First-principles data

Calculations on As2MgSe6Zr (space group P-1, no. 2) with r2SCAN+rVV10 yield a formation enthalpy of -0.8 eV/atom.
Calculations on CoGeS3 (space group I41/amd, no. 141) with DFT-r2SCAN yield a mean atomic volume of 22 Å3/atom.